First-principles data

## InCuSrS₃ (space group Cmcm, #63)
MACE-MPA-0+D3(BJ) (machine-learned potential) results
K_0: 61 GPa

## MoPd8 (space group I4/mmm)
GGA-PBEsol results
K_0: 218 GPa

## CuPdZr₂ (space group P4/mmm, #123)
r2SCAN meta-GGA results
K_0: 138 GPa

## NiPtCo₂ (space group P4/mmm, #123)
PET-OMat-S (machine-learned potential) results
K_0: 182 GPa

## HgPtVLi (space group F4̄3m, #216), fixed LiVPtZn cell
GGA-PBEsol results
K_0: 267 GPa

## Cs2CdF4 (space group I4/mmm), on the lattice of Cs2MnF4
GGA-PBEsol results
K_0: 58 GPa

## ScAgIn2 (space group Fm-3m)
GGA-PBEsol results
K_0: 75 GPa

## Zr2B3 (space group Cmcm)
r2SCAN meta-GGA results
K_0: 208 GPa

## LiCu₂Au (space group I4̄m2, #119)
PET-MAD-S 1.6 (machine-learned potential) results
K_0: 101 GPa

## NbSiC2 (space group P63mc)
PET-OMAD-S (machine-learned potential) results
K_0: 193 GPa

## AgCrTi₂ (space group P4/mmm, #123)
MACE-MPA-0 (machine-learned potential) results
remark: doubtful: it relaxed to a cell whose proportions differ from the given one's by over 8%
K_0: 109 GPa

## Ru₂La₃Ge₃ (space group C2/m, #12), fixed La₃Ru₂Sn₃ cell
GGA-PBEsol results
K_0: 40 GPa

## Zn₂CdMgSe₂S₂ (space group Cm, #8)
PET-OMat-S+D3(BJ) (machine-learned potential) results
K_0: 59 GPa

## SnPt₄Sc₅ (space group P4/mmm, #123)
PET-OMat-S (machine-learned potential) results
K_0: 106 GPa

## C6H10ClNPbS2 (space group P-1)
PET-OMAD-S+D3(BJ) (machine-learned potential) results
K_0: 12 GPa

## VSrO₃ (space group P2₁/m, #11)
MACE-MPA-0 (machine-learned potential) results
remark: doubtful: it relaxed to a cell whose proportions differ from the given one's by over 8%
K_0: 67 GPa

## PtMgLiAs (space group F4̄3m, #216)
r2SCAN meta-GGA results
K_0: 100 GPa

## Mo2AlCo5 (space group Amm2)
SevenNet-l3i5 (machine-learned potential) results
K_0: 218 GPa

## VNb5Sn2 (space group P-4m2)
MACE-MPA-0 (machine-learned potential) results
K_0: 135 GPa

## α-Sn₄Ir
PET-OMat-S (machine-learned potential) results
K_0: 72 GPa

## antifluorite dilithium telluride
optB88-vdW results
K_0: 27 GPa

## Co₄V₃TaGe₄ (space group Cm, #8)
MACE-MPA-0 (machine-learned potential) results
K_0: 197 GPa

## HfMnSb₂ (space group P3̄m1, #164)
HSE06 hybrid DFT results
K_0: 64 GPa

## Co₄RuZr (space group F4̄3m, #216)
SevenNet-0 (machine-learned potential) results
K_0: 182 GPa